First-principles data

BeTe (P-3m1); r²SCAN+D3(BJ); mean atomic volume: 23.4 Å³/atom
Co2HfSi2 (I4/mmm, #139); PBEsol; electronic density of states near the Fermi level (within about 0.2 eV): 0.503 states/eV per atom
Ta3Ru (Pm-3n, #223); TPSS; electronic density of states near the Fermi level (within about 0.2 eV): 0.635 states/eV per atom
Be2Zn3CdSe2Te4 (C2, #5); PBEsol; S-wave velocity of the polycrystalline material: 2.159 km/s; θ_D^el: 245.9 K
Au2InAlS2Se2 (C2); MVS; conduction-band effective mass: 0.31 m_e
SrCaBiSbO6 (R3, #146); r²SCAN; mean atomic volume: 14.4 Å³/atom
TiAuIn (F-43m, #216); r²SCAN; conduction-band effective mass: 0.67 m_e
HfNbRu2N4 (P3m1, #156); SevenNet-l3i5 (machine-learned potential); lowest ω_opt(Γ) (< 0 if imaginary): -254.8 1/cm
TaVMoRu (F-43m); SCAN; ΔE_f: -0.37 eV per atom
MgAgSe2O6 (C2/m, #12); HSE06; theoretical band gap E_g: 0.00 eV
Sn3ZrS7Te (P3m1, #156); rVV10; theoretical band gap E_g: 0.00 eV
LaSeS (Cm, #8); PBEsol; bulk modulus B: 50 GPa